Simulation summary

According to LAK on r2SCAN geometries, an O atom (neighbours Zn at 2.08 Å (which has 4 O), In at 2.17 Å (4 O), In at 2.22 Å (5 O), In at 2.35 Å (5 O); 2.0 Å from the defect) at an O vacancy (charge +1; the missing O was bonded to 4 In; nearest metals In at 1.9 Å, In at 2.1 Å, In at 2.1 Å, In at 2.5 Å and Zn at 3.2 Å) in amorphous 5:1:3 indium-gallium-zinc oxide (remark: a learned potential made the glass; the structure isn't a minimum in HSE06; it may ionize in a larger cell; this form is never the stable one in HSE06) has a net s spin on the atom (in its PAW sphere) of 0.008 electrons and a net p spin on the atom (in its PAW sphere) of 0.055 electrons.